Simulation summary

Within r2SCANh, barium vanadium fluoride (BaVF6) (R-3m, #166) is found to have a calculated largest energy gap near the Fermi level of 2.481 eV, a calculated highest occupied to lowest unoccupied eigenvalue gap of 2.246 eV and a highest spin moment of any atom of 0.842 Bohr magnetons.
Within HSE06, a neutral missing Cl atom in LuSb2O4Cl (P4/mmm, #123) (32 atoms/cell) is found to have a calculated largest energy gap near the Fermi level of 1.586 eV and a calculated highest occupied to lowest unoccupied eigenvalue gap of 0.000 eV.
Within EV93, francium cadmium chloride (FrCdCl3) (P6_3/mmc, #194) is found to have a calculated largest energy gap near the Fermi level of 4.359 eV and a calculated highest occupied to lowest unoccupied eigenvalue gap of 4.359 eV.
Neutral B on the Se site in a sheet of BSe (36 atoms/cell) was studied in HSE06, where its calculated largest energy gap near the Fermi level equals 2.414 eV and its calculated highest occupied to lowest unoccupied eigenvalue gap equals 0.000 eV.
Ca substituting for Sr in LiSrBi (Pnma) (1 in 8) was studied in HSE06, where its calculated largest energy gap near the Fermi level equals 1.064 eV and its calculated highest occupied to lowest unoccupied eigenvalue gap equals 1.064 eV.
the Cs-K-Cd-Pb compound Cs15KCd8Pb8 (Cm, #8) was studied in HSE06, where its calculated largest energy gap near the Fermi level equals 0.521 eV and its calculated highest occupied to lowest unoccupied eigenvalue gap equals 0.521 eV.
Substitutional Se on the Te site in AgAl3As2Te2 (P-4m2, #115) (substitution level 1/8) was studied in evGW@r2SCAN, where its calculated largest energy gap near the Fermi level equals 1.571 eV and its calculated highest occupied to lowest unoccupied eigenvalue gap equals 1.571 eV.
Within HSE06, substitutional Cu on the Cd site (site 1 of 3) in cadmium mercury zinc sulfide (Cd3HgZnS5) (P1, #1) (substitution level 1/9) is found to have a calculated largest energy gap near the Fermi level of 1.550 eV and a calculated highest occupied to lowest unoccupied eigenvalue gap of 0.000 eV.